| Crystal | Space group | System | Theory | Remark | Result |
|---|---|---|---|---|---|
| B20 CoSi | P213 | +1% biaxial strain in the (001) plane, other dimensions held | PBEsol | - | energy relative to the unstrained structure 3.398 meV/atom; half-trace of the in-plane stress tensor (compression negative) 5.323 GPa |
| YSc₂In₃N₆ | P3m1 | +2% isotropic strain within the (0001) plane | PET-MAD-S 1.6 (machine-learned potential) | - | energy relative to the unstrained structure 12.40 meV/atom; half-trace of the in-plane stress tensor (compression negative) 7.693 GPa |
| In₂Ga₂SeTe₃ | Fmm2 | uniaxial strain ∥ [010]: +4.5%, transverse dimensions constant | SevenNet-l3i5 (machine-learned potential) | - | energy relative to the unstrained structure 5.866 meV/atom; uniaxial stress (tension positive) 1.270 GPa |
| In2GaAlO6 | P-6m2 | +1.5% uniaxial strain along [0001] | PBEsol | - | energy relative to the unstrained structure 1.545 meV/atom; uniaxial stress (tension positive) 3.182 GPa |
| W2Mo2S5Se3 | P3m1 | +1.2% biaxial strain in the (0001) plane | PET-MAD-S 1.6+D3(BJ) (machine-learned potential) | - | energy relative to the unstrained structure 4.568 meV/atom; half-trace of the in-plane stress tensor (compression negative) 3.126 GPa |
| Ru₄RhCo₃ | Pmm2 | +2% isotropic strain within the (001) plane | PBEsol | doubtful | energy relative to the unstrained structure 16.13 meV/atom |
| Cu₂CoSnS₄ (copper cobalt tin sulfide) | Fmm2 | +1% isotropic strain within the (001) plane | PET-OMat-S+D3(BJ) (machine-learned potential) | - | energy relative to the unstrained structure 0.906 meV/atom; half-trace of the in-plane stress tensor (compression negative) 0.786 GPa |
| Ba3ZrSn2O9 | P4/mmm | +0.5% uniaxial strain along [001] | rigid-ion Morse (force field) | - | energy relative to the unstrained structure 0.276 meV/atom; uniaxial stress (tension positive) 1.234 GPa |